DFT results

| compound | symmetry | case | functional | remark | result |
|---|---|---|---|---|---|
| PdV2S2Se4 | C2/m | - | rVV10 | - | formation energy -0.59 eV per atom |
| AsNi₂GaO₆ | R3 | - | DFT (r2SCAN) | - | elastic constant C13 125.6 GPa; elastic constant C33 324.6 GPa; elastic constant C44 84.27 GPa; largest spin moment on one atom 1.643 μB; Poisson's ratio (Hill average) 0.304; longitudinal speed of sound in a polycrystal 7.320 km/s |
| LaAu | Pm3̄m | - | PET-OMat-S (machine-learned potential) | - | elastic Debye temperature 160.6 K |
| TaPd₂In | P4/mmm | in the ZrPd₂In lattice | HSE12s | - | theoretical band gap 0.00 eV |
| In₅GaTe₈ | I4̄ | -3% axial strain in the [001] direction | DFT (r2SCAN) | - | volume 32.9 Å³ per atom |
| PtPdHgIn | Pmmm | - | DFT (r2SCAN) | - | volume 17.6 Å³ per atom |
| As₄SO₇ | P1̄ | pressure: 1.5 GPa | SOGGA | - | hole mass (harmonic mean over directions) 1.248 m_e |
| ZnTe | P4₂/mnm | - | Hartree-Fock | - | median energy of the optical transitions 11.49 eV |
| Pb₃CdSe₄ | P4/mmm | -3% axial strain in the [110] direction | hybrid DFT (HSE06) | doubtful | theoretical smallest direct gap 0.612 eV |
| SnCdGe2As4 | P1 | - | PET-OMat-S (machine-learned potential) | - | bulk modulus 37 GPa |
| Cs₂PuO₂Br₄ | C2/m | - | SevenNet-0 (machine-learned potential) | - | volume 35.5 Å³ per atom |
| B₂ClBr₅ | Pm | - | DFT-LDA | doubtful | electron effective mass 3.47 electron masses |